Calculated properties

When C on O's site in α-quartz SiO2 in P3221 (charge 0, spin 1, about C1 symmetry, nucleus: O with 2 Si at 1.61 to 1.62 Å, 2.78 Å from the atom with the most spin) is calculated with PBEsol on HSE06 geometries, the isotropic part of the ¹⁷O hyperfine tensor is -7.17 MHz, the ¹⁷O axial hyperfine parameter b with A∥ = a + 2b is -3.18 MHz, the ¹⁷O quadrupolar coupling constant C_Q is -4.85 MHz and the integrated spin magnetization in the atom's Voronoi volume is 0.045 electrons. When the aqueous cleavage of the Zr-N bond of ZrF3-NHZr(OH)3 (a cluster model of the oxidised surface of a nitride of Zr) by H2O2 (keeping its O-O bond) (3 further explicit waters, etchant at 1 mol/L, a path on which the metal first binds the new group) is calculated with r2SCAN-D4/SMD//B3LYP-D4 (remark: this method missed its lab check; includes the metal's uptake of water; the metal may hold too few waters; forms with a further bridge, which can be much lower, were left out), the relative Gibbs energy of the pre-reactive complex (25 °C, separated reactants as zero) is -155.4 kJ mol⁻¹, the Gibbs free energy change at 25 °C from the separated reactants to transition state 1 (Zr-O bond-forming step) is -126.0 kJ mol⁻¹, the free energy of intermediate 1 (bond not yet cleaved, new ligand other than water bound to the metal) at 25 °C with respect to the separated reactants is -146.9 kJ mol⁻¹, the free energy of intermediate 2, with the bond unbroken and a new non-aqua ligand on the metal centre, relative to the isolated reactants at 25 °C is -172.2 kJ mol⁻¹, the Gibbs energy of the third transition state relative to the separated reactants (Zr-O forms and Zr-N breaks, 25 °C) is -126.4 kJ/mol and the Gibbs free energy of the product complex relative to the separated reactants at 25 °C is -213.5 kJ mol⁻¹. We ran scalar-relativistic ωB97M-V on a pair of neutral Ar and Hf atoms in vacuum (b = 0 trajectory on the lowest electronic state found, as a function of relative translational energy) (remark: not checked against measurements; lacks spin-orbit coupling, which matters here) and found that its r_min at 1 eV is 2.364 Å, its r_min at 3 eV is 2.037 Å, its r_min at 10 eV is 1.704 Å, its r_min at 30 eV is 1.403 Å and its r_min at 100 eV is 1.087 Å. When the gas-phase dissociative electron attachment e⁻ + Mo(iPrCp)2 → Mo(iPrCp)⁻ + iPrCp is calculated with r2SCAN-D4//ωB97X-D3(BJ) (remark: not checked against measurements), the thermodynamic threshold (T = 0 K) is 4.14 eV. When a surface In atom (bonded to 4 O, and to Cl of the adsorbate; 1.1 Å below the adsorbate-free surface's top heavy atom) beside intact adsorbed ZnCl2 on bare amorphous InGaZnO4 (coverage 0.86 per nm²) is calculated with r2SCAN on r2SCAN+rVV10 geometries (remark: one small patch, and a learned potential made the glass), the Bader charge on In in the ground state is 1.83 e and the In Bader charge (core-hole state, incl. hole charge) is 2.25 e. We ran BEEF-vdW on rescaled rev-vdW-DF2 geometries on In in place of one Si atom 0.6 Å below the Ni-terminated δ-Ni2Si(100) surface (axes b < a < c, In relaxes off the site) (remark: the same calculation in rev-vdW-DF2 missed its lab check on pure metals; the clean slab may be magnetic; run without spin, though it may be magnetic) and found that its E_form(In_Si) with respect to InH₃(g) − 3/2 H₂(g) and solid Si is -1.12 eV. When a free-standing (001) slab, 0.59 nm thick, of tantalum arsenide (TaAs) in I4₁md (at 300 K, transport along the less conducting in-plane <100> axis, 4 atomic planes, top and bottom surfaces differ, upper one terminated by Ta) is calculated with PBEsol on rescaled r2SCAN geometries (remark: not checked against measurements), the Sharvin conductance per unit width is 3.46 G₀/nm, the ballistic electrical conductance divided by cross-section area is 0.460 ×10¹⁵ S/m², the ballistic conductance per area normalized to the bulk value is 11.4, the CRTA conductivity divided by the bulk value at identical τ is 6.58 and the majority-spin ballistic conductance fraction G_maj/(G_maj + G_min) is 60 %. When the reaction SiH4* → SiH3* + H* on Ru(0001) precovered with 7.9 O per nm² (1.02 nm² cell) is calculated with harmonic transition-state theory on rev-vdW-DF2 (remark: this method missed its lab check on clean surfaces' barriers), the 300 °C reverse rate constant per site at unit coverages, log10(k/s⁻¹) is 12.5 and the log10 of the probability of reaction per impinging gas molecule at 300 °C, provided the layer does not block it is 0.0. We ran HSE06-D3(BJ)//r2SCAN+rVV10 on the reaction GaCH3(g) → GaCH3* (adsorption of a growth species) on clean GaN(0001) 2x2, Ga adatom model (surface supercell of 1.05 nm²) (remark: not checked against measurements) and found that its reaction energy for adsorption (negative if exothermic) is -2.85 eV. When the Fᵢ–Se(Si) center in silicon (Si) (charge +1, atom: Se with 6 Si at 2.40 to 3.04 Å and 1 F at 2.49 Å, part of the defect) is calculated with HSE06 ΔSCF on r2SCAN geometries (remark: such values missed their lab check, which had only other elements; one k-point can split like atoms by about 0.3 eV; less sure, as charge may have moved towards the hole), the Se 3d BE shift referenced to the selenium-on-silicon defect with charge 0 is 0.13 eV. When the reaction N2H4* → 2 NH2* on Mo(110) precovered with 1.7 PhEt per nm² (1.75 nm² cell, PhEt: ethylbenzene) is calculated with RPBE//rev-vdW-DF2 (remark: not checked against measurements; the search may have missed a lower arrangement of the layer), the reaction energy E_rxn, non-interacting separate adsorbates is -2.67 eV. We ran r2SCAN+rVV10 on a freestanding (111)-oriented Hf₀.₅Zr₀.₅O₂ thin film 5 cation layers thick, cut from the ferroelectric orthorhombic Pca2_1 phase (polar c axis, alternating Hf and Zr planes, under -1.5% biaxial strain, clean surfaces) (remark: not checked against measurements) and found that its polar displacement at the film centre normalised to bulk, projected on the bulk polarisation direction is 74 %, its in-plane polar displacement of cations relative to anions at the film centre (magnitude) is 0.223 Å and its polar displacement Δz (cation minus anion) in the central layers of the slab, toward the positive surface is 0.068 Å. We ran DLPNO-CCSD(T)/CBS//B3LYP-D4 plus ωB97M-V/SMD solvation on the aqueous etch step in which acid hydrolysis with H₃O⁺ breaks the Si-N bond of Si(NH₂)₂-NH in silicon nitride modeled as the ring cluster Si(NH₂)₂NH(SiH₂NH) (3 extra explicit H2O, [etchant] = 1 M, associative pathway) (remark: this method missed its lab check) and found that its ΔG(separated reactants → adduct Int4) at 25 °C is -98.9 kJ mol⁻¹, its G_rel of the 5th TS (Si-N bond scission, T = 25 °C, referenced to separated reactants) is -92.2 kJ mol⁻¹ and its Gibbs free energy of the product complex relative to the separated reactants at 25 °C is -170.1 kJ mol⁻¹. We ran rev-vdW-DF2//r2SCAN+rVV10 on the removal of one surface atom as AlF3(g) on AlN(10-10), with one F on each top Al and one H on each top N, after replacing 3.2 N per nm² by 3 F each (cell area 0.93 nm²) (remark: not checked against measurements; a rebuilt layer, which a real surface needn't reach; an upper bound) and found that its ΔE_removal at the most favorable site found, with any ligands drawn from the surface is 1.74 eV. When interstitial N in beta-Si3N4 in P63/m (net spin 0 μB at charge -1 and 1 μB at charge -2, in a metastable form at charge -1) is calculated with r²SCAN (remark: one charge is never the lowest (negative U); this method missed its lab check), the (2-/-) level relative to the valence band maximum is 3.33 eV and the (2-/-) level's depth below the conduction band minimum is 1.66 eV. We ran TASK on r2SCAN+rVV10 geometries on 2H-WS₂:As (P63/mmc, 6.25% S-site substitution, [As] = 2.3×10²¹ cm⁻³) (layered bulk, neutral dopants in a periodic supercell, undoped r2SCAN+rVV10 lattice parameters, without SOC) (remark: not checked against measurements) and found that its p/N_A is 1. When a Ga atom (with a share of the trapped electrons; neighbours O at 1.84, 1.91 and 1.92 Å; nearest metal In at 2.62 Å; 1.52 Å from the defect) at an O vacancy (charge 0; the missing O was bonded to 2 In and 1 Ga; nearest metals Ga at 1.5 Å, In at 1.7 Å, In at 2.7 Å, Ga at 3.1 Å and Ga at 3.2 Å) in indium gallium oxide (amorphous, 1 In per 1 Ga) is calculated with r²SCAN (remark: a learned potential made the glass), the sphere-projected s population difference for the same atom (defective minus defect-free) is 0.07. We ran HSE on the Hᵢ–V(O) center in hafnon (hafnium silicate) (charge 0, spin 1/2, about Cs symmetry, nucleus: Hf with 7 O at 2.10 to 2.31 Å and 1 H at 2.33 Å, 3.66 Å from the atom with the most spin) (remark: hardly checked against measurements for such a metal; this charge is never the stable one; the orbital term is left out, and may be large; the isotropic part lacks core polarization) and found that its hafnium-177 hyperfine interaction tensor eigenvalue closest to zero is 64.3 MHz, its intermediate-magnitude principal value of the ¹⁷⁷Hf hyperfine tensor is 79.2 MHz and its largest-magnitude principal value of the ¹⁷⁷Hf hyperfine tensor is 98.5 MHz. When a pair of neutral Ti and Os atoms in vacuum (b = 0 trajectory on the lowest electronic state found, as a function of relative translational energy) is calculated with scalar-relativistic MP2 (remark: not checked against measurements), the r_min at 300 eV is 0.838 Å, the r_min at 1000 eV is 0.628 Å and the r_min at 3000 eV is 0.4495 Å. We ran ωB97M-V//ωB97X-D3(BJ) on the gas-phase dissociation SeMe(SiH3)⁺ → SeMe⁺ + SiH3 (remark: not checked against measurements) and found that its fragmentation energy at 0 K is 3.46 eV. We ran r2SCAN+rVV10 on rescaled rev-vdW-DF2 geometries on In-substituted C54-TiSi₂(111) (Si-terminated, one Si → In, site depth 3.1 Å) (unit cell with a < b < c) (remark: the same calculation in rev-vdW-DF2 missed its lab check on pure metals; the clean surface is partly reconstructed) and found that its E_form(In_Si) with respect to InH₃(g) − 3/2 H₂(g) and solid Si is -0.57 eV and its segregation energy relative to the equivalent site 4.4 Å below the surface (negative if this site is favored) is -0.13 eV. We ran transition-state theory on optB88-vdW//r2SCAN+rVV10 on the reaction O-[C3H9Si]* + Hf(NMe2)4 → O-Hf(NMe2)3* + [C3H9Si]NMe2 (Hf(NMe2)4 = tetrakis(dimethylamido)hafnium) at a full inhibitor layer of (dimethylamino)trimethylsilane (bound by SiMe3(NMe2) + H* → SiC3H9* + C2H7N; 2.5 per nm²) on amorphous HfO₂ with 6.7 OH/nm² (1.19 nm² supercell, gas pressure 10 Pa) (remark: not checked against measurements; an unconfirmed saddle; one patch of a glass that a learned potential made; other bonds change too; with estimated vibrations) and found that its decadic logarithm of the rate coefficient in s⁻¹ for reaction out of the adsorbed state at 250 °C is -8.4. When the Si primary knock-on atom (PKA) in silicon carbide (SiC) in P6₃mc (one simulation of a 67.5 eV primary knock-on atom with 4 bonds to carbon on one of the crystallographically distinct 4H sites, supercell of 192 atoms at 0 K, launched in the [-0.2 -0.8 1 0.35] direction, 54° from head-on to a bonded atom, along a line missing the silicon atom 4.3 Å ahead by 0.7 Å) is calculated with r2SCAN molecular dynamics, the potential energy relative to the perfect crystal at 36.25 fs is 42.43 eV, the potential energy relative to the perfect crystal at 55.51 fs is 51.60 eV, the potential energy relative to the perfect crystal at 82.53 fs is 46.36 eV, the potential energy relative to the perfect crystal at 123.26 fs is 39.17 eV, the potential energy relative to the perfect crystal at 184.46 fs is 37.20 eV and the potential energy relative to the perfect crystal at 276.29 fs is 32.90 eV. We ran HSE06 on r2SCAN+rVV10 geometries on tetragonal (P42/nmc) HfO2 with Bi on 6.25% of the cation sites and compensating vacancies on 1.56% of the O sites (stress-free, one quasi-random Hf30Bi2O63 cell) (remark: not checked against measurements; the tetragonal cell is distorted, and is tetragonal only on average) and found that its E_HOMO − E_HOMO(polar Pca2_1 phase), anion-aligned is -0.34 eV and its anion-aligned conduction band edge, with the polar Pca21 phase's conduction band edge as zero is 0.61 eV. We ran ωB97X-D3(BJ) on gaseous RuOBr2⁻ (doublet, anion of: dibromooxoruthenium) and found that its Ru–O distance is 1.637 Å, its center-to-ligand Ru-Br separation is 2.424 Å, its θ(Br–Ru–Br) is 118 deg and its angle between the Ru–Br and Ru–O bonds is 121 deg. When an O atom (bonded to 2 Ga and 1 Zn at 1.84 to 1.99 Å) in amorphous oxide with a metal composition of In:Ga:Zn = 1:4:1 (pristine, quenched model 2) is calculated with LAK on r2SCAN geometries (remark: such values missed their lab check; a learned potential made the glass), the ¹⁷O QCC (C_Q) is 5.25 MHz. We ran r2SCAN on HSE06 geometries on C on O's site in wurtzite ZnO in P63mc (charge +1, spin 3/2, about C3v symmetry, nucleus: C with 4 Zn at 2.14 to 2.17 Å, part of the defect and with the most spin) (remark: this charge is never the stable one) and found that its integrated spin magnetization in the atom's Voronoi volume is 1.876 electrons. We ran HSE06 ΔSCF on an O atom (bonded to 2 Si at 1.64 Å with an angle of 154°; 2.6 Å from the defect's centre; 3.5 Å into the amorphous Si4O5N2 from the interface) at an O vacancy (charge 0; 4.8 Å into the amorphous Si4O5N2 from the interface) in a stack of Si₄O₅N₂ on (001)-oriented Si (remark: atoms' shifts narrowly missed their lab check; one small model of the interface) and found that its ΔBE (O 1s, same atom, with defect minus without) is -0.27 eV. When gaseous BMeI2⁺ (doublet, rearranged, cation of: diiodo(methyl)borane) is calculated with ωB97X-D3(BJ), the Hirshfeld charge q(B) is 0.16 e, the charge on each iodine atom by Hirshfeld partitioning is 0.37 e, the spin population (Hirshfeld) of the boron atom is 0.02 and the Hirshfeld spin population on each I atom is 0.49. We ran r²SCAN on vacant O site near the junction of GeO₂ with the (001) surface of Ge (0.6 Å into the amorphous GeO2 from interface 1, total charge 0, reaction: Ge-Ge + H2O → Ge-OH + H-Ge) (remark: one path at one site in one model; an end point may not be fully relaxed; may include a change elsewhere in the stack; the path dips below its start; not checked against measurements) and found that its relative energy of the initial state (zero: separated neutral site and H₂O gas molecule) is -0.06 eV. When the transition state for diffusion of Si into the Al/Ni-terminated NiAl(110) surface (1.4 Si atoms/nm², between its most stable site on the surface and that 2.15 to 4.3 Å deep) is calculated with rev-vdW-DF2, the Δz of Si from the topmost clean-surface atoms (positive outward) is -4.11 Å, the distance from the silicon atom to its nearest nickel neighbor is 2.08 Å, the distance from the silicon atom to its nearest aluminum neighbor is 2.25 Å and the Bader charge on Si is -0.49 e. We ran r2SCAN-D4//ωB97X-D3(BJ) on the gas-phase dissociative ionization e⁻ + SiCl2(SH) → SiCl(SH) + Cl⁺ + 2 e⁻ (remark: not checked against measurements) and found that its thermodynamic threshold (T = 0 K) is 16.12 eV.